DFT results

According to r2SCAN meta-GGA, Hg3Te4Zn in R3m has a lowest zone-center optical phonon frequency (negative if imaginary) of 17.83 cm^-1 and a phonon thermal conductivity κph in the plane normal to c at 300 K of 1.044 W m⁻¹ K⁻¹. According to DFT (PBEsol), CdO5Sr4 in I4/mmm has a lowest zone-center optical phonon frequency (negative if imaginary) of -57.68 cm^-1, an orientationally averaged electronic relative permittivity εr,∞ of 4.411, a directionally averaged long-wavelength refractive index of 2.100 and an extraordinary minus ordinary refractive index of -0.006. At the r2SCAN meta-GGA level, CGaHf2 in R-3m (under uniaxial strain of -0.75% in the [11-20] direction) shows a lowest zone-center optical phonon frequency (negative if imaginary) of 118.1 cm^-1. At the GFN1-xTB (tight binding) level, In4PAs2Sb in P-4m2 shows a lowest zone-center optical phonon frequency (negative if imaginary) of -25.85 cm^-1. According to r2SCAN meta-GGA, Au2F5OP in Imm2 (same cell size and shape as Ag2POF5) has a lowest zone-center optical phonon frequency (negative if imaginary) of -94.65 cm^-1. According to HSE06 hybrid DFT, Lu2Mg in P63/mmc has a lowest zone-center optical phonon frequency (negative if imaginary) of 19.63 cm^-1. At the HSE06 hybrid DFT level, MgNScZr2 in P4/mmm shows a lowest zone-center optical phonon frequency (negative if imaginary) of 192.0 cm^-1. According to r2SCAN+D3(BJ), In3GaSe4 in R3m (-1.6% uniaxial strain along [11-20]) has a lowest zone-center optical phonon frequency (negative if imaginary) of 16.38 cm^-1. At the MACE-MPA-0 (machine-learned potential) level, AgNi2S4V in P-42m shows a lowest zone-center optical phonon frequency (negative if imaginary) of 46.43 cm^-1. According to r2SCAN meta-GGA, CdGeO4Pb in Pmc21 (+0.8% (100) biaxial strain) has a lowest zone-center optical phonon frequency (negative if imaginary) of 62.83 cm^-1. At the PET-MAD-S 1.6+D3(BJ) (machine-learned potential) level, GeHfO3 in R3m shows a lowest zone-center optical phonon frequency (negative if imaginary) of 169.6 cm^-1, an average lattice thermal conductivity at 300 K of 7.979 W m⁻¹ K⁻¹, a phonon thermal conductivity κph in the plane normal to c at 300 K of 9.133 W m⁻¹ K⁻¹, a c-axis lattice thermal conductivity at 300 K of 5.671 W m⁻¹ K⁻¹ and an isotopically pure lattice thermal conductivity κ_pure at 300 K, averaged over x, y and z of 8.053 W m⁻¹ K⁻¹. According to HSEsol, Al2NiSrZn in I4mm (same cell size and shape as SrPtZnAl2) has a lowest zone-center optical phonon frequency (negative if imaginary) of 106.7 cm^-1. According to DFT (PBEsol), Ti3IrGa5 in P-62m has a lowest zone-center optical phonon frequency (negative if imaginary) of 108.5 cm^-1, a ρab (phonon-limited, 300 K) of 109.8 uOhm cm, a 300 K lattice-scattering resistivity along c of 77.97 uOhm cm, an e-ph coupling constant of 0.508 and a mean free path of electrons at 300 K of 2.702 nm. According to PET-OMat-S (machine-learned potential), Ba2MnO6Zr in Fm-3m (remark: not the ground state) has a lowest zone-center optical phonon frequency (negative if imaginary) of 123.5 cm^-1. At the DFT (PBEsol) level, WC-type molybdenum monocarbide (-2% (0001) biaxial strain) shows a lowest zone-center optical phonon frequency (negative if imaginary) of 564.9 cm^-1. According to r2SCAN meta-GGA, zirconium germanate in Cmmm (+1.5% (001) biaxial strain) has a lowest zone-center optical phonon frequency (negative if imaginary) of 148.6 cm^-1, an orientationally averaged electronic relative permittivity εr,∞ of 4.513 and a directionally averaged long-wavelength refractive index of 2.124.